DFT results

According to r2SCAN, BaCa19 (space group P4/mmm) has a K0 of 17 GPa.